At the DFT-HSE06 level, the (110) surface of Cr(BF$_4$)$_2$ (C2/c, #15) (top layer F, then 3 F, from the bulk band edges) shows an ionization potential of 8.61 eV. According to r2SCAN+rVV10, Pt2IrTe6 (P-31m) has an exfoliation energy of 39.0 meV/Å², an exfoliation energy of 182 meV/atom, a layer states at Fermi level of 0.37 per eV per atom, a layer work function of 5.10 eV and a layer thickness between outermost nuclei of 2.89 Å.